{"formula": "Sc32CuSb31", "sg": "Im-3m", "xc": "DFT-r2SCAN", "magnetic moment per atom [μB per atom]": 0.16}
{"formula": "cubic Laves phase LaAl2", "sg": "Fd-3m", "xc": "DFT-r2SCAN", "magnetic moment per atom [μB per atom]": 0.00}
{"formula": "Ag2CuAsSe4", "sg": "I-4", "xc": "DFT-r2SCAN", "magnetic moment per atom [μB per atom]": 0.00}
{"formula": "ZnSnSb2", "sg": "I-42d", "xc": "DFT-HSE06", "magnetic moment per atom [μB per atom]": 0.00}
{"formula": "Ag4CdGe2S7", "sg": "Cc", "xc": "DFT-r2SCAN", "magnetic moment per atom [μB per atom]": 0.00}
{"formula": "ScPuO4", "sg": "P2/c", "xc": "DFT-r2SCAN", "magnetic moment per atom [μB per atom]": 0.50}
{"formula": "double perovskite Sr2LaBiO6", "xc": "DFT-HSE06", "magnetic moment per atom [μB per atom]": 0.00}
{"formula": "GeMo7S16", "sg": "Cm", "xc": "r2SCAN+D4", "magnetic moment per atom [μB per atom]": 0.00}
{"formula": "tetragonal CeC2", "xc": "r2SCAN+rVV10", "magnetic moment per atom [μB per atom]": 0.00}
{"formula": "Cs24Pr7ScO24", "sg": "Cm", "xc": "r2SCAN0", "remark": "4f moments left out", "magnetic moment per atom [μB per atom]": 0.00}
{"formula": "SrSc17B36", "sg": "R-3m", "xc": "DFT-r2SCAN", "magnetic moment per atom [μB per atom]": 0.00}
{"formula": "Ba8HfTi7O24", "sg": "I4/mmm", "xc": "DFT-r2SCAN", "magnetic moment per atom [μB per atom]": 0.00}
{"formula": "PtSn2", "sg": "Pnnm", "xc": "DFT-r2SCAN", "magnetic moment per atom [μB per atom]": 0.00}
{"formula": "Sc3S4", "sg": "C2/m", "xc": "DFT-r2SCAN", "magnetic moment per atom [μB per atom]": 0.00}
{"formula": "Tl3GdI6", "sg": "P21/c", "xc": "DFT-r2SCAN", "remark": "the magnetic order is undecided", "magnetic moment per atom [μB per atom]": 0.70}
{"formula": "La4NiSi5O18", "sg": "Pm", "xc": "DFT-r2SCAN", "remark": "the magnetic order is undecided", "magnetic moment per atom [μB per atom]": 0.14}